Calculated properties

We ran ωB97M-V//ωB97X-D3(BJ) on the gas-phase dissociative ionization e⁻ + W(CO)4(NH3) → W(CO)4 + NH3⁺ + 2 e⁻ (remark: not checked against measurements) and found that its 0 K thermochemical limit for the reaction is 11.63 eV. We ran ωB97M-V//ωB97X-D3(BJ) on the process CFBr₃(g) + e⁻ → CFBr₂(g) + Br⁺(g) + 2e⁻ and found that its 0 K thermochemical limit for the reaction is 14.19 eV.